First-principles data

Compound; Symmetry; Theory; Compression modulus [GPa]
SiGeC2; P-4m2; MACE-MPA-0+D3(BJ) (machine-learned potential); 196